| compound | space group | case | method | remark | result |
|---|---|---|---|---|---|
| HfN | Fm-3m | C trapped at a vacancy of N, C next to 6 Hf | r²SCAN | rough, from a coarse k-mesh | V<sub>rel</sub> 1.9 Å^3 |
| transition structure for formation of MoHCl<sub>3</sub> and GeH<sub>3</sub>Cl via gas-phase ligand exchange of MoCl<sub>4</sub> with GeH<sub>4</sub> | - | triplet path | ωB97X-D3(BJ) | - | bond-breaking Mo···Cl distance 2.45 Å; Mo–Cl Mayer BO (bond being broken) 0.72; bond-breaking Ge···H distance 1.84 Å; Ge–H Mayer BO (bond being broken) 0.29; distance between the Mo and H atoms of the bond being made 1.71 Å; BO_Mayer(Mo–H) of the forming bond 0.65 |